Computed values

| crystal | case | theory | remark | result |
|---|---|---|---|---|
| Ga-substituted Al0.75Sc0.25N in the zinc blende structure, with a Ga cation site fraction of 8.33% | fully relaxed, single Al32Sc12Ga4N48 SQS | GGA-PBEsol | the same calculation in HSE06 missed its lab check | calculated Eg (counting any defect levels) 2.92 eV |
| wurtzite AlN with Sc on 4.17% of the cation sites | stress-free, one quasi-random Al46Sc2N48 cell, lowest unconstrained path found for polarization reversal in 48 formula units | HSE06 on r²SCAN+rVV10 geometries | - | calculated Eg (at the transition state) 5.01 eV |
| the 180° domain wall on (10-10) in wurtzite ZnO | the zigzag inversion boundary IDB*, at +3% biaxial strain across the polar axis | HSE06 on r²SCAN+rVV10 geometries | not checked against measurements; small changes of the gap are unreliable | calculated Eg (of a single domain, on the supercell's k-mesh) 2.51 eV; calculated Eg (with the walls, on the supercell's k-mesh) 2.51 eV; upward shift of the valence band top from its single-domain position 0.02 eV; conduction band edge energy referenced to the single-domain conduction band edge 0.01 eV |
| AlN (wurtzite), Mg content 4.17% and Sn content 4.17% of cation sites | fully relaxed, one Al44Mg2Sn2N48 SQS, uniform switching through the layered hexagonal (P6_3/mmc) structure | HSE06 on r²SCAN+rVV10 geometries | - | calculated Eg (at the transition state) 3.98 eV |
| tetragonal (P42/nmc) ZrO2 with Fe on 6.25% of the cation sites and compensating vacancies on 1.56% of the O sites | stress-free, one quasi-random Zr30Fe2O63 cell | HSE06 hybrid DFT | not checked against measurements | calculated Eg (counting any defect levels) 4.02 eV |
| antipolar orthorhombic (Pbca) HfO2 with Ge on 25% of the cation sites | stress-free, one quasi-random Hf24Ge8O64 cell | r²SCAN+rVV10 | not checked against measurements | calculated Eg (counting any defect levels) 3.60 eV |
| Ga-doped wurtzite Al0.83Sc0.17N with Ga on 16.7% of cation sites | stress-free, single Al32Sc8Ga8N48 special quasirandom structure, lowest-barrier path found without constraints for polarization reversal in 48 formula units | HSE06 on r²SCAN+rVV10 geometries | - | calculated Eg (at the transition state) 4.30 eV |
| TiO2 (anatase, 8 f.u. cell, 1 Sn in place of Ti) | (101)-oriented film under -2% biaxial strain, space group Cm | DD-PBE0 on r²SCAN+rVV10 geometries | not checked against measurements | calculated Eg 3.67 eV |
| ZrO2 in the monoclinic P21/c structure, Sc content 6.25% of cation sites, oxygen-vacancy content 1.56% compensating and 3.12% uncompensated, per oxygen site | fully relaxed, single Zr30Sc2O61 SQS | HSE06 hybrid DFT | not checked against measurements | calculated Eg (counting any defect levels) 1.48 eV |
| perovskite SrHfO3 with 2 N for O and 1 O vacancy in 8 formula units | lowest arrangement found, stress-free, space group P1 | DD-PBE0 on r²SCAN+rVV10 geometries | not checked against measurements | calculated Eg 3.94 eV |
| Ga0.75Sc0.25N, layered hexagonal, buckling suppressed by constraint, B dopant on 12.5% of cation sites | fully relaxed, single Ga30Sc12B6N48 SQS | r²SCAN+rVV10 | the same calculation in HSE06 missed its lab check | calculated Eg (counting any defect levels) 2.07 eV |
| ZrO2:Y (tetragonal P42/nmc, 12.5 cat.% Y, compensating V_O at 3.12% of O sites, dopants sequentially filling adjacent cation planes ⊥ polar-phase c axis) | fully relaxed Zr28Y4O62 supercell | HSE06 hybrid DFT | not checked against measurements; the tetragonal cell is distorted, and is tetragonal only on average | calculated Eg (counting any defect levels) 5.64 eV |
| anti-aligned HfS2-on-H-MoTe2 bilayer in the AbA BaC registry | stacking notation starts at the bottom, capitals mark anions, common in-plane lattice imposed on the layers | HSE06 on r²SCAN+rVV10 geometries | not checked against measurements | calculated Eg 0.29 eV |
| P42/nmc-phase ZrO2 with 6.25% La cation substitution, charge-compensated by vacancies on 1.56% of O sites, plus uncompensated vacancies on another 1.56% of O sites | fully relaxed, single Zr30La2O62 SQS | r2SCAN meta-GGA | not checked against measurements | calculated Eg (counting any defect levels) 1.50 eV |
| ZrO2 (polar orthorhombic, Pca2_1) co-doped with Y on 6.25% and Ce on 3.12% of cation sites, with charge-compensating vacancies on 1.56% of the O sublattice | stress-free, single Zr29Y2CeO63 special quasirandom structure, lowest-barrier path found without constraints for polarization reversal in 32 formula units | HSE06 on r²SCAN+rVV10 geometries | - | calculated Eg (at the transition state) 3.66 eV |
| rutile TiO2 | (001) film strained 50% of the way to the lattice of WO2, space group I-4 | GGA-PBEsol | not checked against measurements | calculated Eg 2.07 eV |